Calculated properties

We ran r2SCAN on Al₃CuGe₂Sc₂Y (010) [Amm2, #38] (t_film = 11.8 Å) and found that its mean NN distance is 2.641 Å, its slab thickness d between the centres of the outermost atoms is 10.45 Å and its minimum interatomic distance is 2.531 Å. When a (001) film of In2HfO5 (about 11 Å thick (on the ordered crystal's own axes), with Sc for the outermost In) is calculated with PBEsol, the mean NN distance is 2.011 Å, the separation of the outermost nuclei along the surface normal is 8.790 Å and the shortest interatomic distance between a substituted site and the remainder of the film is 1.877 Å. We ran PBEsol on FePd₅ (010) [Cmmm, #65] (t_film = 17.2 Å) and found that its mean NN distance is 2.659 Å, its slab thickness d between the centres of the outermost atoms is 15.11 Å and its minimum interatomic distance is 2.625 Å. When the (10-10) surface plane of manganese(II) selenide (MnSe) [P6₃mc, #186] (t_film = 3.6 Å) is calculated with HSE06 (remark: not the ground state), the mean NN distance is 2.490 Å, the slab thickness d between the centres of the outermost atoms is 1.702 Å and the minimum interatomic distance is 2.490 Å.